{"compound": "Cs₂NaO₄Sb", "space_group": "I-4", "system": "pressurized to 1 GPa", "method": "revM11", "computed minimum vertical band gap [eV]": 9.839}